Computed values

According to DFT (r2SCAN), Fe4Ba3Li2As6 (Fmmm) (wavelength: 5000, thickness: 10) has a reflectance R at λ = 5000 nm of 33 %, a plasmonic quality factor −ε_1/ε_2 at 5000 nm of 0.00, a lightness L* of 69, a CIE a* of 2, a b* value of -1 and a chroma C* of 2.